PBEsol run on GaAl4P2As3 (space group Imm2, orthorhombic) finished: calculated direct band gap = 1.415 eV